Formula & System & Functional & Remark & Result \\
\hline
fully strained Al$_{0.25}$Ga$_{0.75}$N on (0001) GaN & N vacancy (charge 0; spin moment 1 μB; 6.1 Å into the Al0.25Ga0.75N from the interface at the Ga face (0001) of GaN; nearest its centre are Ga at 1.9 Å, Ga at 1.9 Å and Ga at 1.9 Å) in a stack & PBEsol on HSE06 geometries & atoms' shifts narrowly missed their lab check; one small model of the interface; the alloy is an ordered stand-in & defect-induced Ga 2p core-level binding energy shift (initial-state approximation, single atom at 1.9 Å from the defect centre, lower-valued of 2 groups there) 0.15 eV; initial-state contribution to the defect-induced Ga 2p binding-energy shift ΔE$_B$, averaged over 2 atoms 1.9 Å from the defect center (algebraically higher of 2 distinct shifts at that distance) 0.29 eV; defect-induced initial-state Al 2p core-level shift for one atom 1.9 Å from the defect center 0.63 eV; defect-induced initial-state N 1s core-level shift for one atom 3.0 Å from the defect center 0.26 eV; initial-state N 1s chemical shift caused by the defect, mean over 2 atoms at d = 3.1 Å from the defect's centre, the 3rd highest of 3 groups there 0.03 eV; initial-state N 1s core-level binding-energy shift from the defect, 2-atom mean at 3.1 Å from the defect's centre, sort ranked 2nd highest in value of 3 there 0.10 eV \\
non-crystalline Al$_2$O$_3$ layer over a non-crystalline InGaZnO$_4$ underlayer & O vacancy with added 2 H (charge +2; 1.7 Å into the amorphous InGaZnO4 from the interface; nearest its centre are H at 1.4 Å, O at 1.6 Å and Zn at 2.1 Å) in a stack & PBEsol on HSE06 geometries & atoms' shifts narrowly missed their lab check; one small model of the interface & defect-induced initial-state Ga 2p core-level shift for one atom 4.3 Å from the defect center 0.81 eV; defect-induced initial-state O 1s core-level shift for one atom 4.6 Å from the defect center 0.46 eV; defect-induced initial-state O 1s core-level shift for one atom 4.7 Å from the defect center 0.49 eV; defect-induced initial-state Zn 2p core-level shift for one atom 4.9 Å from the defect center 0.76 eV; defect-induced initial-state Al 2p core-level shift for one atom 5.1 Å from the defect center 0.54 eV; defect-induced initial-state In 3d core-level shift for one atom 5.5 Å from the defect center 0.72 eV \\